First-principles data

| compound | symmetry | case | theory | remark | result |
|---|---|---|---|---|---|
| bare (110) face of tungsten | - | trimethylaluminium adsorbed on a full inhibitor layer of (dimethylamino)trimethylsilane (bound by SiMe3(NMe2) → SiC5H14N* + ½ H2; 2.0 per nm²), 1.48 nm² supercell | transition-state theory on optB88-vdW//r2SCAN+rVV10 | not checked against measurements; with estimated vibrations | Arrhenius activation energy E_a,des for desorption of the intact molecule, T = 250 °C 0.46 eV; lg(k_des/s⁻¹), molecular desorption, T = 150 °C 10.4; lg(k_des/s⁻¹), molecular desorption, T = 250 °C 11.5; lg(k_des/s⁻¹), molecular desorption, T = 350 °C 12.2 |
| aqueous-phase deprotonation reaction [Ta(OH)3(H2O)3]²⁺ → [Ta(OH)4(H2O)2]⁺ + H⁺ | - | - | PBE0-D3(BJ)/SMD//B3LYP-D4 with no outer waters and a literature proton hydration energy | the same calculation in ωB97M-V/SMD missed its lab check; the method's mean absolute error on like measurements is 4.1 log units | pKa value at 25 °C -7.3 |
| the first transition state in the aqueous cleavage of the Si-Si bond of SiH(OSiH3)2-SiH3 (a cluster model of silicon's native oxide) by OH⁻ | - | 3 further explicit waters, etchant at 1 mol/L, associative path; at this point: Si-O forms and H transfer | ωB97M-V/SMD//B3LYP-D4 | - | Wiberg bond order between the central Si and the leaving Si 0.93; central Si atomic charge (IAO) 1.22 e; leaving Si atom charge (IAO) 0.33 e; WBI(Si–O, forming) 0.11 |
| solid Ga(C5H6ClO2)3 (C5H6ClO2 has SMILES CC(=O)C(Cl)=C(C)[O-]) | - | hypothetical molecular crystal built by substitution into the Al analogue's structure, C2/c, 2 f.u. per primitive cell | r2SCAN-D4//rev-vdW-DF2 | the same calculation in rev-vdW-DF2 missed its lab check on differences between like compounds | sublimation energy at 0 K without ZPE 138.6 kJ/mol; subl. enthalpy (298 K, ΔE_static − 2RT approximation) 133.6 kJ/mol; DFT-D4 dispersion term in the electronic sublimation energy 90.3 kJ/mol |
| bare (0001) face of ruthenium | - | reaction HfCp(NMe2)3 → C11H22HfN3* + H* (by C-H scission; HfCp(NMe2)3 = (cyclopentadienyl)tris(dimethylamido)hafnium) at a full inhibitor layer of C6H6 (bound by C6H6 → C6H6*; 2.5 per nm²), less one molecule per cell,, 1.57 nm² supercell | optB88-vdW//r2SCAN+rVV10 | not checked against measurements; the inhibitors move aside, over an unknown barrier | reaction energy to the adsorbed products, relative to the separated reactants -1.45 eV |
| Si(111), each top Si atom capped by one H, after adsorption of 3.5 H nm⁻² | - | 1.15 nm² surface cell | HSE06//r2SCAN+rVV10 | a rebuilt layer, which a real surface needn't reach; r2SCAN+rVV10 missed its lab check on level shifts | surface-modification-induced change in vacuum level relative to the electrostatic potential at the slab center 0.14 eV |
| CH2C adsorbed on Si-terminated HfSi(210) (axes b < c < a) | - | - | optB88-vdW//rev-vdW-DF2 | the same calculation in rev-vdW-DF2 missed its lab check | ΔE_form (ref. CH4(g) and H2(g)) 2.04 eV |
| wurtzite GaN | P63mc | Al on Ga's site, with the pure elements as reservoirs | DFT-HSE06 | not checked against measurements | defect formation energy E^f for a mid-gap Fermi level -1.86 eV; q minimizing the formation energy E_f(q) at E_F = E_g/2 above the VBM 0.00 e; formation energy E_f of the defect with charge 0 for a Fermi level at the top of the valence band -1.86 eV |